With r2SCAN+rVV10, we obtain for the point defect Li_Zn (site 1 of 2) in Zn6Cr (I4/mmm) (1 in every 24 substituted) a mean density of states in a window of roughly ±0.4 eV centred on EF of 0.344 states/eV per atom, a spin polarisation near the Fermi level of 0.20 %, a net magnetic moment of the simulation cell (spin only) of 0.440 Bohr magnetons and a maximum spin magnetic moment on a single atom of 3.153 Bohr magnetons.

With PET-MAD-S 1.6 (machine-learned potential), we obtain for a neutral H interstitial in Zr2RuGe2 (P4/mbm) (30-atom cell, from the pure elements) a defect formation energy of -0.47 eV.

Calculations on Pd5Ag (C2/m) with r2SCAN meta-GGA yield an atomic volume of 15.3 A^3/atom.

With optB88-vdW, we obtain for the point defect Ge_Ga in GaCd2AgTe4 (I-42m) (1 in every 4 substituted) (remark: doubtful: it includes the strain energy of another functional's geometry) a substitution energy E_sub of 1.16 eV.

With GGA-PBEsol, we obtain for CoIrLa6 (P-1) a mean density of states in a window of roughly ±0.4 eV centred on EF of 1.151 states/eV per atom.

With PBEsol+DMFT, we obtain for the point defect Nb_Al (site 3 of 3) in aluminum tetraoxycarbide (Cmc21) (Nb doping level: 6.25%) a highest long-lived on-site d-electron moment in the paramagnetic (PM) phase of 1.766 Bohr magnetons and a max. instantaneous d moment of 2.139 Bohr magnetons.

Calculations on the point defect Cd_Te^{0} in Cd3S2Te (P3m1) (supercell of 24 atoms) with mBEEF (remark: doubtful) yield a net magnetic moment of the simulation cell (spin only) of 0.222 Bohr magnetons and a maximum spin magnetic moment on a single atom of 0.017 Bohr magnetons.

Calculations on the CuK5Sb2 (10-10) surface (R-3m) (slab thickness = 5.1 Å) with PET-OMat-S (machine-learned potential) yield a surface energy of 0.23 J m⁻².